Formula & Symmetry & System & observed & Method & Result \\
\hline
wurtzite CdO & - & - & CdO (cubic, Fm-3m): smallest direct gap 2.27 eV & DFT-r2SCAN & calculated minimum direct band gap 0.161 eV \\
CdLi2Sb & #225 & - & - & PET-MAD-S 1.6 (machine-learned potential) & V/N 19 Å³ per atom \\
BiLi2AsF12 & #2 & -0.5% [001] uniaxial strain & - & HSE06@PBE & calculated minimum direct band gap 4.925 eV \\
ordered Hf0.5Ti0.5S2 & #7 & - & - & PW91 & calculated E_gap 0.4 eV \\
CoMn3O4 & #166 & - & - & DFT-PBEsol & DOS near EF (about ±0.2 eV) 0.733 states/eV per atom; spin polarisation in the vicinity of the Fermi level -10.17 %; maximum atom-resolved spin moment 3.792 μB \\
ZrCuLiS3 & #63 & +1.5% isotropic strain within the (001) plane & - & DFT-PBE & unit-cell parameter a 3.709 angstrom; unit-cell edge length b 12.53 angstrom; c lattice constant 9.736 angstrom; mass per unit volume 3.784 g/cm3; average nearest-neighbor distance 2.425 angstrom; shortest S–neighbor distance in the first coordination shell 2.276 angstrom \\
beta-Sn3N4 & - & - & Sn3N4 (γ, spinel, Fd-3m): band gap 1.55 eV & HSE06@PBE & calculated E_gap 1.3 eV \\
AlYIn2N4 & #1 & - & - & PET-OMat-S+D3(BJ) (machine-learned potential) & V/N 15 Å³ per atom \\
VO4 & C2/c & - & - & DFT-HSE06 & calculated E_gap 2.3 eV \\
NiFeK2F6 & #55 & - & - & PBE+U & net spin moment 0.0 μ_B/atom \\
51R-SiC & - & -0.75% [0001] uniaxial strain & unstrained SiC (cubic, F-43m): smallest direct gap 6.0 eV (300 K) & r2SCANh & calculated minimum direct band gap 4.144 eV \\
Ag3In4Sn & Pm & - & - & DFT-PBEsol & V/N 22 Å³ per atom \\
Co2OS & P-6m2 & at 10 GPa & - & WC & mean Fermi velocity ⟨vF⟩ 1.984 10⁵ m/s \\
Ge2SSe & Pmn21 & - & - & optB88-vdW & orientationally averaged effective hole mass (harmonic average) 0.406 m0 \\
AuCu5Sn6 & P-3m1 & at 2 GPa & - & DFT-PBEsol & V/N 19 Å³ per atom \\
ordered W0.5Mo0.5S2 & - & atomically thin sheet, +1% uniaxial strain along the shortest lattice vector & - & revPBE & calculated minimum direct band gap 1.807 eV \\
Al2AsSb & R3m & - & - & PET-OMAD-S (machine-learned potential) & V/N 26 Å³ per atom \\
SnGeSi4O12 & #5 & - & - & DFT-PBEsol & calculated minimum direct band gap 3.752 eV \\
Ga2NP & R3m & -1.6% uniaxial strain along [0001] & - & DFT-PBEsol & V/N 15 Å³ per atom \\
SnZrPb2Se6 & #8 & - & - & DFT-r2SCAN & V/N 34 Å³ per atom \\
MnCo2 & P-3m1 & - & - & MEAM (force field) & minimum optical phonon frequency ω_min at the Γ point (imaginary modes negative) 108.6 cm⁻¹ \\
Hf5C2N3 & #166 & -2.4% isotropic strain within the (0001) plane & - & DFT-PBE & DOS near EF (about ±0.2 eV) 0.235 states/eV per atom; energy relative to the unstrained structure 24.70 meV per atom; mean in-plane stress σ∥ (positive = tensile) -13.91 GPa \\
VMoS4 & #187 & - & - & PBE+D3(BJ) & net spin moment 0.1 μ_B/atom \\
MgLi3 & #225 & - & - & PET-OMAD-S (machine-learned potential) & V/N 20 Å³ per atom \\